HSE06-D3(BJ)//r2SCAN+rVV10 with a ωB97M-V cluster correction run on SiO₂(101) surface in the α-cristobalite phase with a silanol number of 4.9 OH/nm² (single silanols), etch step (*NH)SiF2(CH3) + HF(g) + NH3(g) → *NH2 + NH3(g) + SiF3(CH3)(g) (HF breaking the last Si-N back bond, with NH3 as the proton's relay), lateral cell size: 1.63 nm² (remark: r2SCAN+rVV10 missed its lab check on barriers; a better way to the gas may need less; a lower path may exist; a proton is already shared or passed in the adsorbed state) finished: overall barrier (largest rise from any state to a later one, desorption included) = 1.18 eV